* ordered AlP0.75As0.25 (Pm), biaxially strained by -1.5% in the (100) plane: GFN1-xTB (tight binding) V/N 21 Å³/atom